Calculations on an O atom (in a molecule with no bond to the surface; bonded to H and C; accepting 2 H bonds from O, donating an H bond to O) of intact adsorbed MeOH on (101)-oriented α-cristobalite SiO2 with a single-silanol surface concentration of 4.9 × 10¹⁴ cm⁻² (surface coverage 0.61 nm⁻²) with r²SCAN+rVV10 yield a d(O–H) of 0.98 Å, a d(O–C) of 1.43 Å, a length of the shortest hydrogen bond accepted from O (H to acceptor) of 1.75 Å, a donated H-bond length (H···O) of 1.81 Å and a height z (z = 0 at the top heavy atom of the adsorbate-free surface) of 1.0 Å.